First-principles data

[PET-MAD-S 1.6 (machine-learned potential)] ordered Si0.75Ge0.25C [P3m1, trigonal]: V/N = 10.7 Å³/atom
[PET-OMat-S (machine-learned potential)] Sn2AuPdNi2 [P4/nmm, tetragonal]: enthalpy of formation = -0.20 eV atom⁻¹